DFT results

Task: estimate the GGA-PBEsol result for FeAl3Si2 [Pbcn].
Answer: formation energy per atom -0.30 eV per atom

Q: What does r²SCAN+rVV10 give for AlBe3Ni4 [P4/mmm]?
A: The formation energy per atom is -0.47 eV per atom.